Calculated properties

alpha-quartz GeO2 (P3121), Mg on Ge's site, charge +2, spin 2, about C1 symmetry, nucleus: Ge with 4 O at 1.72 to 1.82 Å, 3.42 Å from the atom with the most spin; HSE06 (remark: a lower, rearranged state exists; the ground state is unsure; the isotropic part lacks core polarization); isotropic ⁷³Ge hyperfine constant 4.29 MHz; ⁷³Ge dipolar hyperfine constant T (A∥ = a_iso + 2T) 0.08 MHz
diamond-cubic Ge (Fd-3m), Bi on Ge's site next to C on Ge's site, at the measured lattice, charge 0, spin 1/2, about C3v symmetry, nucleus: Ge with 4 Ge at 2.43 to 2.45 Å, 6.61 Å from the atom with the most spin, mean of 3 alike; PBEsol on HSE06 geometries (remark: the isotropic part lacks core polarization); isotropic ⁷³Ge hyperfine constant -6.45 MHz; ⁷³Ge dipolar hyperfine constant T (A∥ = a_iso + 2T) -0.42 MHz
zinc-blende Si₀.₅Ge₀.₅, point defect Zn_Si, an ordered alloy, charge -1, spin 1/2, about Cs symmetry, nucleus: Ge with 4 Si at 2.40 to 2.41 Å, 3.89 Å from the atom with the most spin, mean of 2 alike; r²SCAN on HSE06 geometries (remark: probably depends on the cell's size; the isotropic part lacks core polarization); isotropic ⁷³Ge hyperfine constant -4.90 MHz; ⁷³Ge dipolar hyperfine constant T (A∥ = a_iso + 2T) -1.91 MHz